First-principles data

hybrid DFT (HSE06) gives a neutral Se-on-Sn antisite in a sheet of SnSSe (under +2.4% of biaxial strain in its plane, 36-atom cell) (remark: doubtful) an ionization energy of 6.78 eV. LAK gives a (110)-oriented surface of Cu4OS (space group P-43m) (9.6 Å film) an ionization energy of 5.31 eV.